First-principles data

[PET-OMat-S+D3(BJ) (machine-learned potential)] H4K2Na2SSe3 (space group Cm): shear modulus (Hill average) = 5.92 GPa, Young's modulus (Hill average) = 15.73 GPa, highest zone-centre vibration of the computed cell = 2560 cm⁻¹, energy of mixing from KNaH2S2 and KNaH2Se2 in the Pm structure = 3.220 meV/atom, Poisson's ratio (Hill average) = 0.329, longitudinal speed of sound in a polycrystal = 3.006 km/s
[PBEsol] AgInLi2 (space group F-43m), neutral In antisite on the Ag site (InAg), 32-atom simulation cell, with respect to the elemental phases: formation energy = -0.06 eV
[PBEsol] 2H-CSi, neutral Li interstitial defect (Li_i), 48-atom simulation cell, -0.75% equibiaxial strain parallel to (0001): computed widest gap near the Fermi level = 2.022 eV, computed gap between filled and empty levels = 0.000 eV [observed: undoped CSi (2H, P63mc): band gap 3.3 eV (298 K, indirect, approximate)]
[r2SCAN] Si2TiZr (space group Pmn2_1) (remark: doubtful: it includes the strain energy of another functional's geometry): formation energy = -0.88 eV/atom
[HSE06@PBE] LiSiNO (space group Pca21), (100) surface, 7.9 Å film: computed band gap = 4.93 eV
[r²SCAN+D3(BJ)-ATM] Cu2LiNaO4 (space group P-1): bulk modulus = 84 GPa
[PBE] HgBe3S4 (space group Cm), Ga substituting for Be (site 1 of 3), 8.33% Ga: computed widest gap near the Fermi level = 1.252 eV, computed gap between filled and empty levels = 0.000 eV
[PBE] Ga3InS6 (space group R3): lattice constant a = 6.327 Å, lattice constant c = 17.10 Å
[vdW-DF-C09] MnNi2Si, (110) film, about 8 Å thick: density of states within about 0.2 eV of the Fermi level = 0.600 states/eV per atom, spin polarisation near the Fermi level = -8.80 %, largest spin moment on one atom = 3.835 μB
[PET-OMat-S (machine-learned potential)] beta-Ge3N4 (space group P6_3/m), neutral interstitial Ge (Ge_i), N-rich case, periodic cell with 42 atoms: formation energy = 4.06 eV
[PBEsol] Ga4TeSeS2, sheet: energy of mixing from Ga2SeS and Ga2TeS as such sheets = 2.238 meV/atom
[rev-vdW-DF2] sinoite (N2OSi2), neutral H interstitial defect (H_i), supercell of 40 atoms: computed widest gap near the Fermi level = 2.485 eV, computed gap between filled and empty levels = 2.485 eV
[r²SCAN+rVV10] CaCd4Sb4Sr (space group C2/m): volume = 29.3 Å³/atom
[WC] CGeS4 (space group I-4), substitutional Sb impurity at the Ge site (SbGe), 1 out of 5 (remark: doubtful: it includes the strain energy of another functional's geometry): substitution energy = 1.46 eV
[PBEsol] Al5As3InP3 (space group P1) (remark: doubtful: it includes the strain energy of another functional's geometry): energy of mixing from Al2PAs and In2PAs in the Cm structure = 5.264 meV/atom
[LDA] alpha-Cl3Mo, nanosheet, 1-layer slab: electron affinity = 5.28 eV